Simulation summary

Formula & Space group & Theory & Enthalpy of formation [eV/atom] \\
\hline
WVSiGe & No. 25 & DFT-PBEsol & -0.13 \\